Compound, Symmetry, Theory, Atomic volume [Å^3/atom]
BaRhInSn, "R3m, #160", PBEsol, 27.5